monoclinic Cu2SiS3 was studied in PBEsol, where its avg. distance from Cu to its 4 NNs equals 2.271 Å.

CuAgAs2S2 (P21/c) (2 + 2 superlattice) was studied in r2SCAN, where its avg. distance from Cu to its 4 NNs equals 2.327 Å and its avg. distance from Ag to its 4 NNs equals 2.537 Å.